[r2SCAN and r2SCAN+rVV10] MgHg2Te3 [Cmc21, orthorhombic]: index of refraction for a-polarized light = 2.938, n (E ∥ b) = 2.961, refractive index for light polarized along the c axis = 2.982